Computed values

BiBO3 (space group Cc, no. 9) was studied in HSE06 with spin-orbit coupling, where its Rashba contribution to the spin texture at the valence band edge (HSE06) equals 100 %.